{"formula": "the gas-phase reaction Ti(iPr)(NMe2)3 → TiH(NMe2)3 + propene", "xc": "PBE0-D3(BJ)", "remark": "not checked against measurements", "reaction enthalpy at 298 K [kJ/mol]": 113.8, "reaction entropy at 298 K and 1 bar [J/(mol K)]": 168}
{"formula": "gas-phase reaction Ti(NHEt)(NMe2)3 → Ti(NH2)(NMe2)3 + C2H4", "xc": "r2SCAN-D4//PBE0-D3(BJ)", "remark": "not checked against measurements", "reaction enthalpy at 298 K [kJ/mol]": 75.2}
{"formula": "gas-phase reaction CH3N(CH3)CHO → CH3N(CH2)CHO + H", "xc": "rev-vdW-DF2//PBE0-D3(BJ)", "remark": "not checked against measurements", "reaction enthalpy at 298 K [kJ/mol]": 379.7}
{"formula": "gas-phase reaction ZrH4 + NH3 → ZrH3(NH2) + H2", "xc": "ωB97M(2)//PBE0-D3(BJ)", "remark": "not checked against measurements", "reaction enthalpy at 298 K [kJ/mol]": -133.5}
{"formula": "gas-phase reaction ReO3Me + NH3 → ReO3(NH2) + CH4", "xc": "PBE0-D3(BJ)", "remark": "not checked against measurements", "reaction enthalpy at 298 K [kJ/mol]": -40.0, "reaction entropy at 298 K and 1 bar [J/(mol K)]": 5}
{"formula": "gas-phase reaction TiCl3(OiPr) → TiHCl3 + Me2CO", "xc": "ωB97M(2)//PBE0-D3(BJ)", "remark": "not checked against measurements", "reaction enthalpy at 298 K [kJ/mol]": 252.7}
{"formula": "gas-phase reaction CH2CHCHCCH2 → CH2CHCCCH2 + H", "xc": "RPBE//PBE0-D3(BJ)", "remark": "not checked against measurements", "reaction enthalpy at 298 K [kJ/mol]": 327.8}
{"formula": "gas-phase reaction Cu(NMe2) → CuH + MeN=CH2", "xc": "ωB97M(2)//PBE0-D3(BJ)", "remark": "not checked against measurements", "reaction enthalpy at 298 K [kJ/mol]": 69.7}
{"formula": "gas-phase reaction ZnBr2 + HF → ZnFBr + HBr", "xc": "ωB97M-V//PBE0-D3(BJ)", "remark": "not checked against measurements", "reaction enthalpy at 298 K [kJ/mol]": 73.2, "Gibbs energy of reaction at 298 K and 1 bar [kJ/mol]": 70, "Gibbs energy of reaction at 500 K and 1 bar [kJ/mol]": 67, "Gibbs energy of reaction at 700 K and 1 bar [kJ/mol]": 64}
{"formula": "gas-phase reaction RuO4 + HOSiH2OSiH2OH → RuO3(OSiH2OSiH2OH)(OH)", "case": "second reactant: a molecular model of a pair of neighbouring silanols; surface modeled: silica", "xc": "r2SCAN-D4//ωB97X-D3(BJ) (ωB97X-V for some structures)", "remark": "not checked against measurements; the new group bends back onto the metal, which a surface may not allow; a species has a lower, rearranged form", "reaction enthalpy at 298 K [kJ/mol]": 68.3}
{"formula": "gas-phase reaction Al(CH3CH(CH3)O)(CH3)2 + Si(CH3)(OSiH3)3 → Al(CH3)3 + Si(OSiH3)3(OCH(CH3)2)", "case": "second reactant: a molecular model of a methyl; surface modeled: a low-k organosilicate", "xc": "PBE0-D3(BJ)//ωB97X-D3(BJ)", "remark": "not checked against measurements", "reaction enthalpy at 298 K [kJ/mol]": 33.4}
{"formula": "gas-phase protolysis Pt(MeCp)(CH3)3 + HN(CH3)2 → Pt(N(CH3)2)(MeCp)(CH3)2 + CH4", "xc": "PW6B95-D3(BJ)//ωB97X-D3(BJ)", "remark": "the same calculation in ωB97M-V missed its lab check on transition metals' reaction enthalpies", "reaction enthalpy at 298 K [kJ/mol]": 16.9}
{"formula": "gas-phase reaction Ru(cod)(CO)3 → Ru(cod)(CO)2 + CO", "case": "cod: 1,5-cyclooctadiene", "xc": "rev-vdW-DF2//PBE0-D3(BJ)", "remark": "the same calculation in ωB97M-V missed its lab check", "reaction enthalpy at 298 K [kJ/mol]": 143.8}
{"formula": "gas-phase reaction HfCpCl3 + C6H5OH → Hf(OC6H5)CpCl2 + HCl", "case": "second reactant: a molecular model of a phenolic hydroxyl; surface modeled: an oxidised carbon mask, or a resist", "xc": "PW6B95-D3(BJ)//ωB97X-D3(BJ)", "remark": "not checked against measurements", "reaction enthalpy at 298 K [kJ/mol]": 10.6}
{"formula": "the gas-phase oxidative addition MoCp2 + SiH4 → MoH(SiH3)Cp2", "xc": "ωB97M-V//ωB97X-D3(BJ)", "remark": "this method missed its lab check on transition metals' reaction enthalpies", "reaction enthalpy at 298 K [kJ/mol]": -132.5, "Gibbs energy of reaction at 100 °C and 1 bar [kJ/mol]": -67.5, "Gibbs energy of reaction at 200 °C and 1 bar [kJ/mol]": -50.7, "Gibbs energy of reaction at 300 °C and 1 bar [kJ/mol]": -34.2, "Gibbs energy of reaction at 400 °C and 1 bar [kJ/mol]": -17.9}
{"formula": "gas-phase reaction GeH3(NiPr2) → GeH3(NHiPr) + propene", "xc": "ωB97M(2)//PBE0-D3(BJ)", "remark": "not checked against measurements", "reaction enthalpy at 298 K [kJ/mol]": 63.6}
{"formula": "gas-phase reaction CH3C(CH2)NCH2 → CH2CNCH2 + CH3", "xc": "rev-vdW-DF2//PBE0-D3(BJ)", "remark": "not checked against measurements", "reaction enthalpy at 298 K [kJ/mol]": 344.5}
{"formula": "the gas-phase reaction AlH2(CH2CHCH2) → AlH + CH3CHCH2", "xc": "rev-vdW-DF2//PBE0-D3(BJ)", "remark": "the same calculation in ωB97M-V missed its lab check", "reaction enthalpy at 298 K [kJ/mol]": 133.2}
{"formula": "metathesis reaction AlCl₃ + BH₃ → AlHCl₂ + BH₂Cl in the gas phase", "xc": "ωB97M-V//ωB97X-D3(BJ)", "remark": "not checked against measurements", "reaction enthalpy at 298 K [kJ/mol]": 45.5, "Gibbs energy of reaction at 100 °C and 1 bar [kJ/mol]": 37.4, "Gibbs energy of reaction at 200 °C and 1 bar [kJ/mol]": 35.3, "Gibbs energy of reaction at 300 °C and 1 bar [kJ/mol]": 33.1, "Gibbs energy of reaction at 400 °C and 1 bar [kJ/mol]": 31.0}
{"formula": "gas-phase reaction AlCl2(NMe2) → AlHCl2 + MeN=CH2", "xc": "r2SCAN-D4//PBE0-D3(BJ)", "remark": "not checked against measurements", "reaction enthalpy at 298 K [kJ/mol]": 189.3}
{"formula": "gas-phase reaction SiI2 → SiI + I", "xc": "optB88-vdW//PBE0-D3(BJ)", "reaction enthalpy at 298 K [kJ/mol]": 271.7}
{"formula": "gas-phase reaction MgCp2 + H2O → MgCp(OH) + CpH", "xc": "r2SCAN-D4//PBE0-D3(BJ)", "remark": "not checked against measurements", "reaction enthalpy at 298 K [kJ/mol]": 43.6}
{"formula": "gas-phase reaction SiH3I → SiH2I + H", "xc": "r2SCAN-D4//PBE0-D3(BJ)", "remark": "not checked against measurements", "reaction enthalpy at 298 K [kJ/mol]": 355.5}
{"formula": "gas-phase reaction SiH3OCH(CH3)2 → CH3C(CH3)O + SiH4", "xc": "ωB97M-V//PBE0-D3(BJ)", "remark": "not checked against measurements", "reaction enthalpy at 298 K [kJ/mol]": 130.9}